Simulation summary

1. stannite CdCu₂SiTe₄ in I-42m, Pd_Cd, 1 out of 4: r²SCAN substitution energy E_sub 0.96 eV
2. Hf4Ti4C5 in R3m, P substituting for C (site 3 of 3), 1 in 10: r²SCAN substitution energy E_sub -0.26 eV
3. ordered In₀.₂Ga₀.₈N in Cm, Si_Ga (site 3 of 4), 1 out of 12: HSE06 (remark: doubtful: it includes the strain energy of another functional's geometry) substitution energy E_sub -0.06 eV
4. skippenite (Bi₂Se₂Te), Br_Se, 1 out of 14: HSE06+D3(BJ) (remark: doubtful) substitution energy E_sub 0.07 eV